DFT results

Task: estimate the TASK result for oxygen interstitial close to the SiO₂/Si₃N₄ interface (1.4 Å from interface 2 in a-Si₃N₄, bonded to 2 Si for q = +2 and to 2 Si for q = -2) (remark: one site in one model; shallow levels aren't counted; includes a wider rearrangement of the stack; its depth differs with its charge).
Answer: equilibrium charge state for EF = E_VBM of a-Si₃N₄ 1 e and charge state of lowest formation energy at the conduction band minimum of amorphous Si₃N₄ -2 e